Calculated properties

formula  case  theory  remark  result
bare Ir(111) surface  C atom (bonded to 3 H and N; one of 8 alike) of intact adsorbed Sn(NMe2)4, θ = 0.98 nm⁻²  RPBE ΔSCF on r²SCAN+rVV10 geometries  not checked against measurements; partly dissociated, with a bond stretched by over 18%; at best metastable, as a reacted form is lower; a charge-transfer final state, so the main line may lie higher  vacuum-referenced C 1s binding-energy shift (using the adsorbate-free surface work function) relative to C bonded to 3 H and N in gaseous Sn(NMe2)4 -0.48 eV
bare Mo(110) surface  C atom (in C10H24MoN3; bonded to 3 H and C; one of 6 alike) of reacted Mo(NtBu)2(NMe2)2 (split into C10H24MoN3 (on Mo) and C2H6N (on Mo)), θ = 0.65 nm⁻²  RPBE ΔSCF on r²SCAN+rVV10 geometries  not checked against measurements; other products may be lower  core-level C 1s binding-energy shift (relative to C bonded to 3 H and C in gaseous Mo(NtBu)2(NMe2)2, after adding the adsorbate-free surface's work function) -0.59 eV
α-cristobalite SiO2(101) with 4.9 single silanols per nm²  C atom (in C8H8O2Ru; bonded to H, 2 C and Ru; one of 4 alike) of the adsorbed product of the step Ru(chd)(CO)3 → Ru(chd)(CO)2* + CO (chd = 1,3-cyclohexadiene), coverage 0.61 per nm²  PBEsol ΔSCF on r²SCAN+rVV10 geometries  not checked against measurements; the product may have lower forms  core-level C 1s binding-energy shift (relative to C bonded to H, 2 C and Ru in gaseous Ru(chd)(CO)3, 1.43, 1.51 and 2.22 Å from its heavy neighbours) -0.34 eV
hydroxylated monoclinic HfO2(-111), with 2.3 terminal OH and 2.3 bridging OH per nm²  C atom (bonded to H and 2 C; one of 2 alike) of intact adsorbed thiophene, coverage 0.76 per nm²  r²SCAN ΔSCF on r²SCAN+rVV10 geometries  not checked against measurements  core-level C 1s binding-energy shift (relative to C bonded to H and 2 C in gaseous thiophene) -0.50 eV; initial-state part of the C 1s shift (relative to C bonded to H and 2 C in gaseous thiophene) 0.66 eV; final-state (screening) part of the C 1s shift (relative to C bonded to H and 2 C in gaseous thiophene) -1.16 eV